single copper adatom on two pseudomorphic layers of Zn on Cu(100); r2SCAN+rVV10 (remark: a lower site may have been missed; probably depends on the cell's size; the added element's arrangement is assumed); d_TS(ad–Zn), shortest, lowest-barrier hop: 2.29 Å; vertical distance above the clean surface's outermost atom at the saddle of the minimum-barrier hop: 1.21 Å; Bader partial charge at the lowest-barrier hop's transition state: -0.14 e; abs(m_s) of the adatom from Hirshfeld partitioning, saddle point of the lowest-barrier hop: 0.00 μB
slab model of the orthorhombic Pca21 HfO2 (001) surface (free-standing, 6 cation layers), polar axis: c, substitution: O → 2 F, substitutions per face per cell: 1, cell area: 26 Å², face labels: by as-cut polarization; PBEsol on r2SCAN+rVV10 geometries (remark: not checked against measurements; the film left that phase as it relaxed, and what it became depends on the search); surface excess energy per unit area, averaged over the top and bottom surfaces and referenced to the crystal and free HF and H2O at 0 K: -0.107 J/m2; energy measured from bulk monoclinic (P21/c) and reservoirs of free HF and H2O at 0 K: 30.7 meV per cation; vacuum level step across the film (positive-polarization side minus negative-polarization side): 0.00 eV
wurtzite-type Al0.67Sc0.33N(0001) capacitor with Ti-terminated TiN(111) electrodes at zero bias, 8 cation planes thick, ordered alloy with zigzag chains of the rarer cation, rock-salt TiN strained to fit the film, single domain, with Si in place of all the outermost cations at its top interface; LDA on r2SCAN+rVV10 geometries (remark: not checked against measurements; the electrode is strained by up to 5.6%; an interface reacted); energy difference between polarization states (up minus down): -1.28 J/m2
wurtzite GaN with Be on 16.7% of the cation sites and Zr on 16.7% of the cation sites, stress-free, one quasi-random Ga32Be8Zr8N48 cell, uniform polarization reversal through the layered hexagonal structure; DFT-PBEsol (remark: not checked against measurements); polarization reversal barrier: 273.7 meV per formula unit; energy of the polarization-reversed state with respect to the starting state, for a fixed dopant arrangement: -0.4 meV per formula unit; spontaneous polarization P_s (half the switched charge along c): 123.0 μC/cm²
zircon-type HfSiO4, Al on the Si site complexed with interstitial H, charge -1, spin 1/2, about C1 symmetry, nucleus: Al with 4 O at 1.73 to 1.75 Å and 1 H at 1.93 Å, part of the defect, 1.93 Å from the atom with the most spin; DD-PBE0 on HSE06 geometries (remark: this charge is never the stable one); ²⁷Al quadrupolar coupling constant: -9.04 MHz; net unpaired spin inside the atomic Voronoi polyhedron: 0.003 electrons
the aqueous cleavage of the Si-H bond of SiH(SiH3)(OH)-H (a cluster model of silicon) by water, 3 further explicit waters, in pure water, associative path; ωB97M-V/SMD//B3LYP-D4 (remark: this method missed its lab check); gas-phase electronic component of the free-energy barrier at 25 °C: 54.0 kJ/mol; continuum solvation correction ΔΔG_solv to the free-energy barrier at 25 °C: 7.5 kJ/mol; zero-point energy contribution to the Gibbs free energy of activation at 25 °C: -0.8 kJ/mol; thermal enthalpy correction to ΔG‡ (excluding ZPE) at 25 °C: -4.2 kJ/mol; activation entropy term −TΔS‡ at 25 °C: 49.0 kJ/mol
hydrogen-terminated germanium (110) with one Ge-H bond per top-layer atom, etch step (*Ge)(*GeH)Ge(OH)2 + H2O(g) + H2O(g) → (*GeH)Ge(OH)3 + *GeH + H2O(g) (H2O breaking the Ge-Ge back bond, with a second H2O as the proton's relay; once the site has reacted with 1 H2O), A_cell = 1.36 nm²; r2SCAN+rVV10 (remark: its k-points omit Γ, so the gap may be too wide); HOMO level of the slab before the etch step (E_vac = 0): -5.01 eV; position of the slab's lowest empty level prior to reaction, with the vacuum level set to zero: -2.98 eV; top of the slab's occupied states relative to vacuum at the end of the step, with any evolved gas removed: -5.19 eV; vacuum-aligned lowest unoccupied level of the product slab, free of gaseous products: -3.06 eV
wurtzite GaN in P6_3mc, #186, Si on the Ga site complexed with a vacancy on the Ga sublattice, charge -2, C1 symmetry, local vibrational mode: the 2nd highest of 6 found about its light atoms, mostly of atoms other than the defect's Si; DFT-r2SCAN (remark: the defect has a further local mode, which wasn't calculated; may lie within the host's longitudinal optical band); squared amplitude of the normalised mass-weighted eigenvector on one N atom at a distance of 1.79 Å from the defect Si: 0.40; mode kinetic energy fraction on N at 1.80 Å from the defect Si atom (higher value of 2 such neighbors): 0.16; mode kinetic energy fraction on N at 1.80 Å from the defect Si atom (lower value of 2 such neighbors): 0.12; fraction of the mode's kinetic energy localized on the defect's Si atom: 0.08; squared amplitude of the normalised mass-weighted eigenvector on one N atom at a distance of 1.69 Å from the defect Si: 0.03
amorphous In-Ga-Zn oxide (In:Ga:Zn = 2:1:1), Zn atom (neighbours O at 1.89, 1.91 and 2.06 Å; H at 1.66 Å; nearest metal In at 2.88 Å; 1.66 Å from the defect) at an O vacancy with one H 3.4 Å away (charge -1; as H on metal; the missing O was bonded to 3 In and 1 Zn; the metals nearest to the vacant site are Ga at 1.6 Å, In at 1.7 Å, In at 2.4 Å, Zn at 3.0 Å and In at 3.6 Å); LAK on r2SCAN geometries (remark: such values missed their lab check; a learned potential made the glass; metals trap two of the electrons, and in HSE06 such forms are almost never as stable as charge +1); C_Q (e²qQ/h) of ⁶⁷Zn: -24.7 MHz; electric field gradient asymmetry parameter: 0.73
amorphous phase of In-Ga-Zn-O with 1:3:6 cation stoichiometry, O atom (bonded to 1 In and 3 Zn; 3.69 Å from the defect) at an O vacancy holding two H (charge 0; as two H on metals; the missing O was bonded to 1 Ga and 3 Zn; nearest metals Ga at 1.6 Å, Zn at 2.1 Å, Zn at 2.2 Å, Zn at 2.7 Å and Zn at 3.4 Å); DFT-r2SCAN (remark: such values missed their lab check; a learned potential made the glass); ¹⁷O quadrupolar coupling constant C_Q: -2.85 MHz; electric field gradient asymmetry parameter: 0.09
the gas-phase dissociation TiCl3(hfac) → TiCl2(hfac) + Cl, hfac: hexafluoroacetylacetonato; ωB97M-V//ωB97X-D3(BJ) (remark: not checked against measurements); bond strength (BDE, 0 K): 2.85 eV
α-cristobalite SiO2(101) slab with single (Q3) silanols at a coverage of 4.9 nm⁻², Si atom (in a molecule with no bond to the surface; bonded to 3 O and C) of intact adsorbed SiMe(OMe)3, adsorption density 0.61 nm⁻²; PBEsol ΔSCF on r2SCAN+rVV10 geometries (remark: not checked against measurements); core-level Si 2p3/2 binding-energy shift (relative to Si bonded to 3 O and C in gaseous SiMe(OMe)3): 0.90 eV
β-Ga2O3 in C2/m, #12, Li on the Ga site complexed with Sn on the Ga site, minimum-energy configuration at every charge state; DFT-HSE06 (remark: not checked against measurements); defect relaxation volume for q = 0: 8.7 Å3
NbSi2 in P6_222, #180, C40 structure, (0001)[-12-10] shear, all other stress components relaxed; DFT-PBEsol (remark: the same calculation in r2SCAN missed its lab check); ideal shear strength (first maximum of the true stress): 22.0 GPa
monoclinic ZrO2, C on the O site complexed with Si on the Zr site, charge +3, spin 1/2, on the O site with 3 Zr at a mean 2.09 Å, about C1 symmetry, nucleus: Si with 4 O at 1.71 to 1.84 Å and 1 C at 1.85 Å, part of the defect, 1.85 Å from the atom with the most spin; r2SCAN on HSE06 geometries (remark: the isotropic part lacks core polarization); A_iso(²⁹Si): -50.5 MHz; anisotropic HF interaction constant b for ²⁹Si (defined by A∥ = a + 2b): -5.36 MHz
amorphous Ga-Zn mixed oxide with a molar Ga-to-Zn ratio of 2:1, O atom (neighbours Ga at 1.91 Å (which has 3 O), Zn at 1.94 Å (4 O), Zn at 2.11 Å (4 O), Zn at 2.13 Å (4 O); 2.37 Å from the defect) at an O vacancy (charge 0; the missing O was bonded to 2 Ga and 1 Zn; nearest metals Ga at 1.4 Å, Ga at 1.5 Å, Zn at 2.1 Å, Zn at 3.1 Å and Ga at 3.1 Å), 1 eV broadening, energies calibrated against the measured ZnO peak; r2SCAN with a full core hole (remark: such values missed their lab check; a learned potential made the glass); onset energy of the oxygen K-edge NEXAFS spectrum at the 0.25 Mb level: 532.04 eV; O K-edge XAS centroid (528–548 eV): 538.69 eV; O K-edge XANES peak energy (peak 1 of 3): 534.2 eV; O K-edge NEXAFS peak energy (2nd peak out of 3): 535.7 eV; O K-edge XANES peak position (peak 3 of 3): 545.8 eV
clean Al(111) single-crystal surface, ordered monolayer of the amine C4H11N (R-NH2 → RNH2*, R = butyl), coverage 4.84 molecules nm⁻², 1 per surface cell; r2SCAN+rVV10 on rev-vdW-DF2 geometries (remark: not checked against measurements; a thicker slab binds a little more weakly); reaction energy per molecule relative to the uncoated surface and gas-phase molecules (negative = favorable): -0.87 eV
TiN(111), with a full layer of NH in the places of the next N, Cl atom (in AlCl2; bonded to Al; accepting an H bond from N; one of 2 alike) of the adsorbed product of the step N-H* + AlCl3 → N-AlCl2* + HCl, coverage 1.08 per nm²; RPBE ΔSCF on r2SCAN+rVV10 geometries (remark: its lab check passed, but had no case like this; an idealized termination; the product may have lower forms); Cl 2p3/2 core-level binding energy (CLBE, Fermi-level reference, aligned to one measured peak): 199.15 eV
the reaction CH3CH2OH* → CH3CH2O* + H* on Ru(0001) precovered with 1.3 cod per nm², 1.59 nm² cell, cod: 1,5-cyclooctadiene; harmonic transition-state theory on r2SCAN+rVV10//rev-vdW-DF2 (remark: the same calculation in rev-vdW-DF2 missed its lab check on clean surfaces' barriers); log10 of the rate constant of the forward reaction in s⁻¹ at 200 °C: 8.2; log10 of the rate constant of the forward reaction in s⁻¹ at 300 °C: 8.9; log10 of the rate constant of the forward reaction in s⁻¹ at 400 °C: 9.5; log10 of the reverse rate coefficient in s⁻¹ per surface site at 300 °C, for unit coverages of the reacting species: 1.4
diamond cubic Si in Fd-3m, #227, substitutional Ag complexed with interstitial H, minimum-energy configuration at every charge state; DFT-HSE06 (remark: the spin is unsure); defect relaxation volume for q = 0: 14.2 Å3; rate of change of formation energy with (001) in-plane biaxial tensile strain at charge 0: -109 meV/%; rate of change of the formation energy with uniaxial-stress tensile strain along [110], q = 0, lowest value over orientations: -71 meV/%; highest slope of formation energy vs. tensile strain among defect orientations, uniaxial stress along [110], charge 0: -31 meV/%
P42/mnm phase of SnO2 containing 1.1×10²¹ vanadium atoms per cm³ in place of 4.17% of its tin atoms, periodically doped with neutral impurities, r2SCAN cell parameters from before doping, excluding SOC; TASK on r2SCAN geometries (remark: not checked against measurements); centroid of the second-lowest minority-spin V d band in the conduction band, measured from the valence band maximum: 4.18 eV; band bottom of the second-lowest minority spin V d resonance in the conduction band relative to E_V: 3.99 eV; second-lowest minority-spin V-d level in the conduction band, top edge vs. VBM: 4.36 eV; occupied fraction of the second-lowest minority-spin V d-like level in the CB: 0.0 %; V projection of the second-lowest V d level in the minority-spin conduction band: 72 %
hexagonal La2O3 in P-3m1, Al on La's site next to Ge on La's site, charge 0, spin 1/2, about C1 symmetry, nucleus: O with 5 La at 2.46 to 2.87 Å, 2.96 Å from the atom with the most spin; DFT-HSE06 (remark: this charge is never the stable one); smallest-magnitude principal value of the ¹⁷O hyperfine tensor: -11.2 MHz; ¹⁷O A-tensor eigenvalue of intermediate magnitude: -11.3 MHz; ¹⁷O A-tensor eigenvalue of largest magnitude: -33.7 MHz; core correction A_1c to the ¹⁷O Fermi-contact hyperfine coupling: 6.31 MHz
amorphous Ga-Zn oxide (Ga:Zn = 1:1), O atom (bonded to 1 Ga and 2 Zn at 1.83 to 1.90 Å), defect-free, quenched sample 3; DFT-r2SCAN (remark: such values missed their lab check; a learned potential made the glass; the sign means little, as η is near 1); ¹⁷O quadrupolar coupling constant C_Q: -4.13 MHz; electric field gradient asymmetry parameter: 0.99
Ga(CH3)3 on bare Nb(110), molecularly adsorbed at 0.81 per nm²; rev-vdW-DF2 (remark: the same calculation in r2SCAN+rVV10 missed its lab check; at best metastable, as a reacted form is lower in r2SCAN+rVV10); binding energy to the surface (negative if bound): -1.64 eV